1. bixbyite diindium trioxide in Ia3̄, no. 206, Ga dopant on an In site, ground-state configuration in each charge state: HSE06 (remark: not checked against measurements) defect relaxation volume for q = 0 -8.3 Å³, formation energy sensitivity to equibiaxial tensile strain in the (001) plane for the defect with charge 0, ∂E_form/∂ε 91 meV/%, dE_f/dε for uniaxial stress ∥ [110] (ε > 0 in tension, q = 0, min. over orientations) 22 meV/%, rate of change of the formation energy with uniaxial-stress tensile strain along [110], q = 0, highest value over orientations 40 meV/%
2. amorphous SiO2 of low density, reaction Si-O + H2 → Si-H + H-O of one molecule with one Si-O bond, at one 1.63 Å bond picked for a low transition state, with the attacked Si bonded to 4 O, and the leaving O to 2 Si at an angle of 125° to the bond, in the product: r²SCAN+rVV10 (remark: the glass is a bond-switching model) Bader charge on Si at the site of attack 3.12 e, leaving O Bader charge -1.45 e, QTAIM charge of the molecule's attacking H atom -0.65 e, Bader charge q(H) of the transferred atom 0.65 e